First-principles data

gaseous SiHBr2I, name: dibromoiodosilane; B2GP-PLYP-D3(BJ)//ωB97X-D3(BJ); vertical ionization energy: 9.92 eV; adiabatic ionization energy: 9.63 eV
amorphous InGaZnO4 of low density (4.75 g/cm³), O atom (bonded to 1 In, 1 Ga and 1 Zn; to 1 In, 1 Ga and 2 Zn without the defect; 2.65 Å from the defect) at an O vacancy holding one H (charge +1; as H on metal; the missing O was bonded to 1 In, 1 Ga and 1 Zn; nearest metals In at 2.0 Å, Zn at 2.0 Å, Ga at 3.4 Å, In at 3.6 Å and Zn at 4.1 Å); LAK on r²SCAN geometries (remark: such values missed their lab check; a learned potential made the glass; the sign means little, as η is near 1); quadrupole coupling C_Q of ¹⁷O: -3.11 MHz
amorphous oxide with a metal composition of In:Ga:Zn = 1:3:6, O atom (bonded to 1 In, 1 Ga and 2 Zn; 2.72 Å from the defect) at an O vacancy (charge 0; the missing O was bonded to 1 In, 1 Ga and 2 Zn; nearest metals Ga at 1.7 Å, Zn at 1.7 Å, Zn at 1.9 Å, In at 2.8 Å and Ga at 3.5 Å); r2SCAN meta-GGA (remark: not checked against measurements; a learned potential made the glass; with the core hole its sign may differ); initial-state O 1s binding-energy shift (relative to its element's mean in the defect-free film): 0.18 eV; initial-state O 1s binding-energy shift (relative to the same atom without the defect): 0.18 eV
free pair of neutral antimony atoms, lowest-lying state found, central collision (b = 0), energy in the centre-of-mass frame; scalar-relativistic CCSD(T) (remark: not checked against measurements); distance of closest approach (at 1 eV): 2.021 Å; distance of closest approach (at 3 eV): 1.939 Å; distance of closest approach (at 10 eV): 1.770 Å; distance of closest approach (at 30 eV): 1.541 Å; distance of closest approach (at 100 eV): 1.253 Å; distance of closest approach (at 300 eV): 1.003 Å
bare Cu(111), reaction AlMe2(OiPr) → C5H12AlO* + H* (by C-H scission; AlMe2(OiPr) = isopropoxodimethylaluminium) at a full inhibitor layer of butanethiol (bound by BuSH → C4H9S* + ½ H2; 6.1 per nm²), less one molecule per cell,, 1.48 nm² cell; optB88-vdW//r²SCAN+rVV10 (remark: not checked against measurements; an unconfirmed saddle; the inhibitors move aside, over an unknown barrier); transition-state energy (relative to the separated reactants): 0.63 eV; activation barrier (from the adsorbed state): 1.58 eV; shift of the transition-state energy by the inhibitor (inhibited less uninhibited surface, each at its best site): 1.07 eV
otherwise clean Si(001)-(2×1) with one Ga substituent in the nearest equivalent top site unbonded to the site, reaction H* + H* → H2(g) (recombinative desorption) at neighbouring atoms of two dimers in one row (Si-H and Si-H), 2.36 nm² surface cell; HSE06-D3(BJ)//r²SCAN+rVV10 (remark: not checked against measurements; a bare dimer is flat rather than buckled in some state); reaction energy (to the separated products): 1.88 eV; reaction energy (to the adsorbed products, before desorption): 2.11 eV
chlorinated α-Al2O3(0001), with 5.1 terminal Cl and 5.1 bridging OH per nm², surface Al atom (bonded to 6 O; 3.6 Å below the surface's top heavy atom; one of 14 alike); r²SCAN on r²SCAN+rVV10 geometries; Bader charge of Al (ground state): 2.51 e; Bader charge of Al (with the core hole, counting its charge): 2.99 e; range of the initial-state Al 2p3/2 shifts over the like atoms (highest less lowest): 0.31 eV
neodymium-doped tetragonal Hf0.5Zr0.5O2 (space group P42/nmc) with Nd on 12.5% of its cation sites and compensating vacancies on 3.12% of its O sites, zero pressure, one Hf14Zr14Nd4O62 SQS; DFT (PBEsol) (remark: not checked against measurements); shortest edge of the pseudocubic cell: 5.123 Å; middle edge of the pseudocubic cell: 5.127 Å; longest edge of the pseudocubic cell: 5.159 Å
*N(CH3)2 → *CH3NCH2 + *H on CoSi2(111) (Si-terminated); rev-vdW-DF2 (remark: not checked against measurements); reaction energy (each species adsorbed separately): 0.30 eV
bare TiN(100), reaction Hf(MeCp)2Me(OMe) → C14H19HfO* + H* (by C-H scission, with the H going to the surface's N; Hf(MeCp)2Me(OMe) = methoxo(methyl)bis(methylcyclopentadienyl)hafnium), 1.16 nm² cell; rev-vdW-DF2//r²SCAN+rVV10 (remark: r2SCAN+rVV10 missed its lab check on barriers); activation barrier (from the adsorbed state): 1.05 eV; transition-state energy (relative to the separated reactants): 0.00 eV
scission of the B–O bond in the borosilicate glass model cluster B(OH)2-OSi(OH)3 by aqueous NH2O⁻, 3 additional explicit H₂O, etchant at 1 mol L⁻¹, associative reaction path; ωB97M-V/SMD//B3LYP-D4 (remark: this method missed its lab check; the change with temperature is unreliable); Gibbs energy barrier at 80 °C (largest rise from the reactants or any minimum reached first): 45.3 kJ/mol; log10 of the Eyring rate per bond in s⁻¹ (80 °C, 1 mol/L of etchant): 6.2
F⁺ elimination from ReO2F2⁺ in vacuum to yield ReO2F; ωB97M-V//ωB97X-D3(BJ) (remark: not checked against measurements); dissociation energy at 0 K: 12.15 eV
amorphous oxide with a metal composition of In:Ga:Zn = 5:1:3, O atom (neighbours Zn at 1.97 Å (which has 4 O), In at 2.13 Å (5 O), In at 2.22 Å (4 O), In at 2.35 Å (6 O); 2.66 Å from the defect) at an O vacancy (charge 0; the missing O was bonded to 3 In and 1 Ga; nearest metals In at 2.0 Å, In at 2.1 Å, In at 2.3 Å, Ga at 2.6 Å and In at 3.5 Å); r²SCAN with half a core hole (remark: such values missed their lab check; a learned potential made the glass; it may ionize in a larger cell); shift of the onset of the O K-edge absorption (relative to the same atom without the defect): -0.52 eV; shift of the centroid of the O K-edge absorption (relative to the same atom without the defect): -0.50 eV
Si(100)-(2×1) with two Cl per dimer, one on each dimer atom, Mo(CO)6 adsorbed, 1.18 nm² supercell; r²SCAN+rVV10; shortest distance from the molecule's O to the surface's Cl: 3.29 Å
diamond-cubic germanium [Fd-3m], substitutional oxygen (O_Ge), charge state -1, 1 unpaired electron, off-center O, resembling a vacancy-interstitial pair, phonon-carrier scattering neglected; r²SCAN + T-matrix and Boltzmann transport (remark: this method missed its lab check on dopants that give free carriers; leaves out scattering by the defect's spin or reorientation; rough, as an atom is too loosely held to be harmonic); threshold defect concentration (lowering the lattice thermal conductivity at 300 K by 10%): 2.7e+18 cm⁻³; threshold defect concentration (lowering the lattice thermal conductivity at 300 K by 50%): 4.7e+19 cm⁻³
N(CH3)3 transfer from adsorbed AlH(N(CH3)3) to the Al-terminated Al3Ti(110) surface (leaving adsorbed AlH); harmonic transition-state theory on r²SCAN+rVV10//rev-vdW-DF2 (remark: the same calculation in rev-vdW-DF2 missed its lab check on barriers); log10 of the forward rate constant in s⁻¹ (200 °C): 6.7; log10 of the forward rate constant in s⁻¹ (300 °C): 7.9; log10 of the forward rate constant in s⁻¹ (400 °C): 8.8; log10 of the backward rate constant in s⁻¹ (300 °C, per site at unit coverages): 7.4
gallium(III) arsenide [F-43m], ordered alloy with C substituting for 1 of 8 Ga atoms, cell formula Ga7CAs8, SG F-43m, charge 0, shear plane (111), shear direction [11-2], other σij = 0; DFT (PBEsol); true shear stress (at 1.4% shear strain): 0.44 GPa; true shear stress (at 3.5% shear strain): 1.05 GPa; true shear stress (at 7% shear strain): 1.96 GPa; true shear stress (at 10.5% shear strain): 2.72 GPa; true shear stress (at 14% shear strain): 3.28 GPa; true shear stress (at 17.5% shear strain): 3.65 GPa
rutile TiO2 with 1 Ba for Ti and 2 Ta for Ti in 16 formula units, lowest arrangement found, stress-free, space group P1; DFT (PBEsol) (remark: not checked against measurements; the rutile cell is partly reconstructed; the rutile cell can't hold a distortion that may lower it); lowest zone-center optical phonon (48-atom cell, no LO-TO splitting): 42 cm-1; highest zone-center optical phonon (48-atom cell, no LO-TO splitting): 845 cm-1
tetragonal lanthanum nickel borocarbide [I4/mmm], r²SCAN geometry; r²SCAN + Boltzmann transport with a constant mean free path (remark: this method missed its lab check; a component's sign depends on the scattering that is assumed); ordinary weak-field Hall coefficient at 295 K (negative if electron-like) (field along a): -1.15 ×10⁻¹⁰ m³/C; ordinary weak-field Hall coefficient at 295 K (negative if electron-like) (field along c): 0.065 ×10⁻¹⁰ m³/C; ordinary weak-field Hall coefficient at 295 K (negative if electron-like) (averaged over directions): -0.745 ×10⁻¹⁰ m³/C
an isolated pair of neutral C and K atoms, lowest electronic state found, classical scattering by the repulsive part of the potential, C striking K at rest, by laboratory energy; scalar-relativistic r²SCAN (remark: not checked against measurements); nuclear stopping cross section (at 131 eV): 96.3 eV Å²; nuclear stopping cross section (at 392 eV): 159 eV Å²; nuclear stopping cross section (at 1307 eV): 212 eV Å²; nuclear stopping cross section (at 3922 eV): 245 eV Å²
cubic rhodium metal [Fm-3m], migration of a substitutional Cr impurity atom into a neighboring V_Rh, jump vector (0, 0.5, 0.5) in fractional coordinates, jump length 2.69 Å; PBEsol + a wind-force scattering model (remark: the same calculation in r2SCAN missed its lab check; the calculated sign isn't robust; its sign is often wrong in transition metals); electron-wind coefficient K, the wind's effective charge times the resistivity (negative if pushed along the electron flow) (current along the jump): 30 μΩ cm
wurtzite AlN with Si on 6.25% of the cation sites and compensating vacancies on 2.08% of the cation sites, (0001) film at -2% biaxial strain, one quasi-random Al44Si3N48 cell; r²SCAN+rVV10; density: 3.364 g/cm³; effective polar phonon frequency (perpendicular to c): 700 cm-1; effective polar phonon frequency (along c): 644 cm-1
*SiCl3CH2CHCH2 → *SiCl2CH2CHCH2 + *Cl on the Co/Si-terminated CoSi(100) facet; harmonic transition-state theory on optB88-vdW//rev-vdW-DF2 (remark: the same calculation in rev-vdW-DF2 missed its lab check on barriers; an adsorbed state has a lower form, perhaps behind a barrier; DFT didn't follow the whole path); log10 of the forward rate constant in s⁻¹ (200 °C): 8.9; log10 of the forward rate constant in s⁻¹ (300 °C): 9.4; log10 of the forward rate constant in s⁻¹ (400 °C): 9.8
cubic trinickel silicide [Pm-3m], F bound to the Si vacancy, F coordinated by 12 Ni; r2SCAN meta-GGA (remark: rough, from a coarse k-mesh); relaxation volume: 1.8 Å³
AlN, layered hexagonal, buckling suppressed by constraint, cation-site dopants Zn (25%) and Zr (25%), zero pressure, one Al24Zn12Zr12N48 SQS; r²SCAN+rVV10; effective coordination number of N: 4.2; mean bond length of N: 2.018 Å
δ-ZnCl2(100), reaction Zn* + 2 Cl* + HCOOH(g) → Zn vacancy + ZnCl(HCOO)(g) + HCl(g) at a top Zn atom (originally bonded to 4 Cl), 1.82 nm² cell; r²SCAN+rVV10 (remark: this method missed its lab check on which materials etch); overall reaction energy per atom removed: 3.03 eV
the gas-phase dissociative ionization e⁻ + BMe(OtBu) → BMe + OtBu⁺ (rearranged) + 2 e⁻; B2GP-PLYP-D3(BJ)//ωB97X-D3(BJ) (remark: not checked against measurements); thermochemical threshold energy at 0 K: 10.67 eV
tetragonal Os2Al3 [I4/mmm], osmium–aluminum divacancy; r2SCAN meta-GGA (remark: not checked against measurements; a lower path may exist; uses lower magnetic states in which it wasn't relaxed; an unusually small prefactor, for which the harmonic approximation is untested); Vineyard attempt frequency (in the basal plane): 0.055 THz
the reaction Al(CH2CHCH2)(CH3)2* → Al(CH3)2* + CH2CHCH2* on Al/Co-terminated CoAl(110); harmonic transition-state theory on optB88-vdW//rev-vdW-DF2 (remark: the same calculation in rev-vdW-DF2 missed its lab check on barriers; only an estimate, as no saddle converged); log10 of the backward rate constant in s⁻¹ (300 °C, per site at unit coverages): 11.8; log10 of the reaction probability per collision from the gas (300 °C): 0.0
Ru(0001) (clean), band of the Ru-N stretch of NH bonded to C and Ru (one mode per cell) at the reacting site after the step aniline → NHPh* + H* (aniline dissociates at a bond to H), cell area 1.0 nm²; rev-vdW-DF2 (remark: the product may have lower forms); mean length of the stretching bonds: 2.123 Å
loss of N(CH3)3 from surface-bound AlH3(N(CH3)3), giving AlH3* + N(CH3)3*, on Al/Rh-terminated RhAl(110); RPBE//rev-vdW-DF2 (remark: it probably has a faster way to split); activation barrier from the adsorbed reactant: 0.81 eV; energy of the transition state relative to the gas-phase reactant: -1.43 eV
the reaction CH3CH2CH2C* → CH3CH2CHC* + H* on Al/Ni-terminated NiAl(110); optB88-vdW//rev-vdW-DF2 (remark: the same calculation in rev-vdW-DF2 missed its lab check); activation barrier from the adsorbed reactant: 0.82 eV